First-principles data

Formula  System  Method  Remark  Result
an isolated pair of neutral Ru atoms  lowest electronic state found, relative to the separate atoms  scalar-relativistic PBE0  not checked against measurements  interaction energy (0.7 Å apart) 927.9 eV; interaction energy (0.8 Å apart) 535.7 eV; interaction energy (0.9 Å apart) 310.7 eV; interaction energy (1 Å apart) 183.4 eV; interaction energy (1.1 Å apart) 108.7 eV; interaction energy (1.2 Å apart) 63.67 eV
single gas-phase pair of neutral Na and Pb atoms  lowest electronic state found, relative to the separate atoms  scalar-relativistic MP2  not checked against measurements; lacks spin-orbit coupling, which matters here  interaction energy (0.9 Å apart) 187.3 eV; interaction energy (1 Å apart) 120.9 eV; interaction energy (1.1 Å apart) 77.76 eV; interaction energy (1.2 Å apart) 50.64 eV; interaction energy (1.3 Å apart) 33.52 eV; interaction energy (1.4 Å apart) 22.54 eV